## RbSbS2 in P-1, As incorporated on the S sublattice (site 3 of 4), site fraction 1/16
r2SCAN meta-GGA results
total spin magnetic moment of the cell: 1 μ_B
largest local magnetic moment (spin contribution): 0.450 μ_B

## Pt4MoVSi6 in Pm, neutral vacant Pt site (site 1 of 4), 24-atom supercell
MS-PBEl results
density of states N(E) averaged over approximately EF ± 0.4 eV: 0.265 states/eV per atom

## Zn3AlGa4 in R-3m
DFT (PBEsol) results
remark: doubtful: the cell and its end members may not have kept one structure
mixing enthalpy with respect to R-3m Zn3Ga5 and R-3m Zn3Al5: 5.338 meV/atom

## Ag2Ba2AsSb(11-20) surface in P-6m2, 9.4 Å thin film
HSE06 hybrid DFT results
remark: doubtful: it includes the strain energy of another functional's geometry
surface energy γ: 0.67 J/m^2

## Cu5Ag2Ni in R3m
N12 results
density of states N(E) averaged over approximately EF ± 0.4 eV: 0.467 states/eV per atom
spin polarisation near the Fermi level: -9.14 %
largest local magnetic moment (spin contribution): 0.166 μ_B

## PbCdS2 in P4/mmm
DFT-LDA results
computed band gap: 0.00 eV

## Si4GeSn3 in P3m1, In incorporated on the Sn sublattice (site 1 of 3), 16.7% In substitution
HSE06 hybrid DFT results
density of states N(E) averaged over approximately EF ± 0.4 eV: 0.128 states/eV per atom

## In7GaSe5S3 in Pm, sheet, 1 layer
rVV10 results
hole eff. mass (directional harmonic avg.): 3.849 m0

## Zr2HfN3 in P-6m2, neutral Zr-on-Hf antisite, supercell size: 48 atoms, reference: pure elements
r2SCAN+SOC results
remark: doubtful: it includes the strain energy of another functional's geometry
defect formation energy: -0.07 eV

## InPt4La2Si3 in P-4m2, neutral vacant Si site (4-fold site), 30-atom supercell
r2SCAN meta-GGA results
mean radial displacement of the defect's first coordination shell (positive outward): 0.282 Å
largest atomic shift in the host crystal: 0.289 Å

## In8Mg in I4/mmm
DFT (PBEsol) results
computed band gap: 0.00 eV

## W2Ta6SeSTe14 in Pm
rev-vdW-DF2 results
remark: doubtful: the cells may differ in a second way, such as a distortion that only some of them made, so their differences needn't come from the stated change
density of states N(E) averaged over approximately EF ± 0.4 eV: 0.594 states/eV per atom
mixing enthalpy with respect to R3m Ta3WSeTe7 and R3m Ta3WSTe7: -2.206 meV/atom

## AlFe5Mn2(1 0 0) surface in I4/mmm, 3.9 Å thin film
DFT (PBEsol) results
remark: doubtful
mean nearest-neighbor separation: 2.345 Å
z_max − z_min of the slab's atomic positions: 2.523 Å
smallest interatomic separation: 2.298 Å

## Pt4Ti4Ge3Si in R3m, Ag incorporated on the Pt sublattice (site 4 of 4), site fraction 1/12
HSE06 hybrid DFT results
remark: doubtful: the cells may be in different spin or electronic states, so their differences needn't come from the stated change
computed largest gap near EF: 1.180 eV
total spin magnetic moment of the cell: 0.500 μ_B
largest local magnetic moment (spin contribution): 0.111 μ_B

## Nb3CrAl2C2 in P3m1, (11-20) surface, 6.1 Å film
DFT (PBEsol) results
mean nearest-neighbor separation: 2.188 Å
z_max − z_min of the slab's atomic positions: 4.593 Å
smallest interatomic separation: 1.888 Å

## Y2Hf2N3 in C2/m, (001) surface, 16.4 Å film
HSE06 hybrid DFT results
remark: doubtful: it includes the strain energy of another functional's geometry
surface energy γ: 1.78 J/m^2